Calculated properties

Ti2W2PtC3 (No. 194) by PBEsol → formation energy -0.54 eV atom⁻¹
KAu2As (No. 122) by r2SCAN+rVV10 → formation energy -0.25 eV atom⁻¹
FrWCl7 (No. 194) by r2SCAN → formation energy -1.22 eV atom⁻¹
Be7Si2O11 (C222) by r2SCAN → net magnetization 0.00 μB per atom
Al2GeSiTe6 (R-3) by r2SCAN+rVV10 → formation energy -0.31 eV atom⁻¹
Ti2RuO (P63/mmc) by r2SCAN → net magnetization 0.00 μB per atom
MnFeHfN3 (Pm) by r2SCAN → maximum local magnetic moment 3.38 Bohr magnetons, saturation magnetic polarisation Js 0.00 T, magnitude of the spin polarization at the Fermi level 100 %, FM stabilisation energy against the most favourable competing order -396 meV per magnetic atom
NaReSiO6 (No. 2) by r2SCAN → formation energy -2.28 eV atom⁻¹
NiPd2O5 (No. 14) by r2SCAN+U → formation energy -0.71 eV atom⁻¹
W7Cr (No. 229) by revTPSS → formation energy 0.05 eV atom⁻¹
ZrGa3 (No. 139), non-spin-polarized by r2SCAN → D_calc 7.25 g cm⁻³, cohesive energy (E_coh) 4.06 eV atom⁻¹, total DOS at the Fermi energy 0.257 per eV per atom
LaWO5 (No. 63) by r2SCAN+rVV10 → calculated smallest direct gap 3.93 eV
Rb3Mg4Ga4NOF24(11-1) (No. 8) by r2SCAN → E_surf 0.59 J/m2
BaCuFeF6 (P212121) by r2SCAN+U → D_calc 4.60 g cm⁻³, formation energy ΔEcp relative to the most competing phases 60 meV per atom
Mn2CuSbN (P4/mmm) by r2SCAN → maximum local magnetic moment 3.51 Bohr magnetons, saturation magnetic polarisation Js 0.00 T, magnitude of the spin polarization at the Fermi level 0.00 %, FM stabilisation energy against the most favourable competing order -239 meV per magnetic atom
In2GeO2 (No. 63) by r2SCAN → net magnetization 0.00 μB per atom